Na2Ho2B2TeO10 [P21/c] was studied in r2SCAN meta-GGA, where its Na-projected mean phonon frequency equals 167 cm⁻¹, its Ho-projected mean phonon frequency equals 145 cm⁻¹, its B-projected mean phonon frequency equals 901 cm⁻¹, its Te-projected mean phonon frequency equals 262 cm⁻¹ and its O-projected mean phonon frequency equals 482 cm⁻¹.
MnCo4Al5 [P4/mmm] was studied in r2SCAN meta-GGA (remark: without LO-TO splitting), where its highest phonon wavenumber at q = 0 (without LO–TO splitting) equals 415 cm⁻¹.
Valence-band holes in monoclinic Bi₃SbSe₆ [P2₁/m] was studied in r²SCAN+SOC (remark: The undoped crystal's own electrons and holes change the coefficient by 10 μV/K or more up to 10¹⁸ per cm³ at 600 K and up to 10¹⁹ at 900 K, and the second set's often at heavier doping and lower temperature too. Those values, of which some even have their sign reversed, hang on the gap, and on giving electrons and holes the same relaxation time. r2SCAN usually makes a gap too narrow. HSE06 gives these bands a gap of 0.86 eV), where its maximum power factor per unit relaxation time (PF/τ) at 300 K equals 8.4 ×10¹⁰ W/(m K² s), its maximum power factor per unit relaxation time (PF/τ) at 600 K equals 14 ×10¹⁰ W/(m K² s) and its maximum power factor per unit relaxation time (PF/τ) at 900 K equals 19 ×10¹⁰ W/(m K² s).
Valence-band holes in rhombohedral Pb₂O₃ [R-3] was studied in HSE06+SOC, where its thermopower S with 1e+18 carriers/cm³ at 600 K equals 730 μV/K, its thermopower S with 1e+19 carriers/cm³ at 600 K equals 531 μV/K, its thermopower S with 1e+20 carriers/cm³ at 600 K equals 333 μV/K and its thermopower S with 1e+21 carriers/cm³ at 600 K equals 138 μV/K.
Within r²SCAN and r²SCAN+rVV10, AlPSe2S2 [P222] (remark: signs depend on the cell's orientation) is found to have a linear EO (Pockels) coefficient r52 of 0.64 pm/V, a linear EO (Pockels) coefficient r41 of 0.45 pm/V and a linear EO (Pockels) coefficient r63 of 0.30 pm/V.
Mg2CdSe3 [Cc] (at 300 K) was studied in r²SCAN+rVV10, where its lattice thermal conductivity κL equals 5.4 W m-1 K-1, its lattice thermal conductivity without isotope scattering equals 5.5 W m-1 K-1, its lattice contribution to the thermal conductivity with 100 nm grains equals 2.7 W m-1 K-1, its lattice thermal diffusivity αL equals 3.7 mm²/s, its ρc_v equals 1.44 MJ/(m³ K) and its anharmonic phonon linewidth as a percentage of phonon frequency (weighted by heat capacity) equals 1.0.
Free carriers (electrons) in rhombohedral CdSnAsP [R3m] was studied in HSE06+SOC, where its thermopower S with 1e+18 carriers/cm³ at 300 K equals -51 μV/K, its thermopower S with 1e+19 carriers/cm³ at 300 K equals -129 μV/K and its thermopower S with 1e+20 carriers/cm³ at 300 K equals -26 μV/K.
Within r²SCAN+U and HSE06, orthorhombic MgFeTi₄O₁₀ [Amm2] is found to have a low-frequency dielectric constant of 21.8.
SrCaZnSbAs [Cmc21] was studied in r²SCAN and r²SCAN+rVV10, where its low-frequency dielectric constant equals 16.4.
Within HSE06+SOC, rhombohedral ordered Ga₀.₅Al₀.₅Sb [R3m] is found to have a Seebeck coefficient S of the undoped material at 600 K of -390 μV/K and a Seebeck coefficient S of the undoped material at 900 K of -252 μV/K.
orthorhombic Na₂UO₄ [Pbam] was studied in r2SCAN meta-GGA, where its minimum uranium–oxygen bond distance d_min equals 1.92 Å and its minimum sodium–oxygen bond distance d_min equals 2.34 Å.
CuSO4 [C2/c] (at 600 K) was studied in r2SCAN meta-GGA, where its lattice thermal conductivity κL of an individual 100 nm crystallite along the a axis equals 3.0 W m-1 K-1, its grain-interior phonon thermal conductivity parallel to b at 100 nm grain size equals 1.1 W m-1 K-1 and its grain-interior phonon thermal conductivity parallel to c at 100 nm grain size equals 2.2 W m-1 K-1.
Within HSE06+SOC, L12 ZrPt₃ [Pm-3m] is found to have an intrinsic conductivity per unit relaxation time (σ/τ) at T = 300 K of 100 ×10¹⁸ per Ω m s, an intrinsic conductivity per unit relaxation time (σ/τ) at T = 600 K of 110 ×10¹⁸ per Ω m s and an intrinsic conductivity per unit relaxation time (σ/τ) at T = 900 K of 110 ×10¹⁸ per Ω m s.
Within r2SCAN meta-GGA, trigonal SrPdWO₆ [P312] (remark: signs depend on the cell's orientation) is found to have an electronic contribution to the electro-optic coefficient r22 of -0.59 pm/V and an electronic contribution to the electro-optic coefficient r41 of 0.00 pm/V.
Within r²SCAN+rVV10 and r²SCAN, monoclinic Ba₂Bi₂O₂Se₃ [C2/m] is found to have an electron Fröhlich coupling constant of 2.07, a stabilisation energy of the electron polaron of 51 meV and an average longitudinal optical (LO) phonon energy of 24 meV.
tetragonal Sr₃TiO₅ [I4/mcm] was studied in r2SCAN meta-GGA (remark: has imaginary modes; without LO-TO splitting), where its highest phonon wavenumber at q = 0 (without LO–TO splitting) equals 803 cm⁻¹.
CaZrO3 [R3c] was studied in r2SCAN meta-GGA, where its second-order elastic constant C11 equals 292 GPa, its second-order elastic constant C12 equals 127 GPa, its second-order elastic constant C13 equals 98.9 GPa, its second-order elastic constant C33 equals 202 GPa, its second-order elastic constant C44 equals 78.3 GPa and its second-order elastic constant C14 equals 3.9 GPa.
Within r2SCAN meta-GGA, orthorhombic RuGa₂ [Fddd] (calculated at 600 K) is found to have a frequency at which the normalised accumulated lattice thermal conductivity reaches 50% of 82 cm⁻¹ and a frequency at which the normalised accumulated lattice thermal conductivity reaches 90% of 197 cm⁻¹.
Within r²SCAN+SOC, valence-band holes in tetragonal MgSnO₃ [I4/mcm] is found to have a thermopower S with 1e+18 carriers/cm³ at 900 K of 878 μV/K, a thermopower S with 1e+19 carriers/cm³ at 900 K of 680 μV/K, a thermopower S with 1e+20 carriers/cm³ at 900 K of 482 μV/K and a thermopower S with 1e+21 carriers/cm³ at 900 K of 282 μV/K.
Valence-band holes in orthorhombic SiOF₂ [Pnna] was studied in r²SCAN+SOC (remark: The holes are so heavy that they may hop rather than move in bands, which the calculation assumes), where its thermopower S with 1e+18 carriers/cm³ at 900 K equals 876 μV/K, its thermopower S with 1e+19 carriers/cm³ at 900 K equals 678 μV/K, its thermopower S with 1e+20 carriers/cm³ at 900 K equals 480 μV/K and its thermopower S with 1e+21 carriers/cm³ at 900 K equals 281 μV/K.
Within r²SCAN+rVV10, orthorhombic NpBr₃ [Cmcm] is found to have a net magnetization of 0.00 Bohr magnetons per atom.
epsilon-GaTe was studied in r²SCAN and r²SCAN+rVV10 (remark: signs depend on the cell's orientation), where its ionic Pockels tensor component r22^ion equals -0.08 pm/V.
Within r2SCAN meta-GGA, Mg5ZnN4 [Pmmn] (at 300 K) is found to have a lattice thermal conductivity along the a axis of 7.7 W m-1 K-1, a κ_lat (b axis) of 5.3 W m-1 K-1 and a κL,c of 7.4 W m-1 K-1.
Within r2SCAN meta-GGA, TbBi2O4I [P4/mmm] (at 600 K) is found to have a frequency at which the normalised accumulated lattice thermal conductivity reaches 50% of 62 cm⁻¹ and a frequency at which the normalised accumulated lattice thermal conductivity reaches 90% of 303 cm⁻¹.
KLi4NbO5 [P-1] was studied in r2SCAN meta-GGA, where its F_vib(50 K) equals 72 meV/atom, its F_vib(100 K) equals 71 meV/atom, its F_vib(200 K) equals 64 meV/atom, its F_vib(298 K) equals 50 meV/atom, its F_vib(600 K) equals -28 meV/atom and its F_vib(1000 K) equals -187 meV/atom.
Within r²SCAN+rVV10, BaLu2Te4 [Pnma] (at 300 K) is found to have a median phonon group velocity (heat-carrying modes, minimum-κ direction) of 1.2 km s⁻¹ and a median τ of heat-carrying phonons along the direction of lowest κ of 19 ps.
MoCr2Si6 [C222] was studied in r2SCAN meta-GGA, where its high-frequency dielectric constant equals 27.0, its vibrational part of the static dielectric constant equals 28.1, its refractive index equals 5.20, its optical anisotropy Δn equals 0.428, its normal-incidence reflectance below the band gap equals 0.459 and its optical polarizability equals 23.5 Å³ per formula unit.
stannite Cu₂ZnGeSe₄ was studied in r2SCAN meta-GGA, where its root-mean-square displacement of selenium along the c axis at 298 K equals 0.097 Å and its rms displacement of Se perpendicular to c at 298 K equals 0.097 Å.
C3H9AlO9 [R-3] was studied in r²SCAN+rVV10, where its F_vib(50 K) equals 190 meV/atom, its F_vib(100 K) equals 189 meV/atom, its F_vib(200 K) equals 183 meV/atom, its F_vib(298 K) equals 172 meV/atom, its F_vib(600 K) equals 118 meV/atom and its F_vib(1000 K) equals 6 meV/atom.
monoclinic InSbSe [Cm] was studied in r2SCAN meta-GGA (remark: signs depend on the cell's orientation), where its frequency-doubling coefficient d33 equals 26.6 pm/V, its frequency-doubling coefficient d31 equals 19.4 pm/V, its frequency-doubling coefficient d32 equals -17.2 pm/V, its frequency-doubling coefficient d13 equals 13.4 pm/V, its frequency-doubling coefficient d12 equals -0.86 pm/V and its frequency-doubling coefficient d11 equals 0.79 pm/V.
tetragonal Ca₄GeP₄ [P4₂/nmc] (calculated at 300 K) was studied in r2SCAN meta-GGA, where its frequency at which the normalised accumulated lattice thermal conductivity reaches 50% equals 49 cm⁻¹ and its frequency at which the normalised accumulated lattice thermal conductivity reaches 90% equals 146 cm⁻¹.
monoclinic Bi₂Se₃ [P2₁/m] was studied in HSE06+SOC, where its intrinsic conductivity per unit relaxation time (σ/τ) at T = 600 K equals 0.018 ×10¹⁸ per Ω m s and its intrinsic conductivity per unit relaxation time (σ/τ) at T = 900 K equals 0.23 ×10¹⁸ per Ω m s.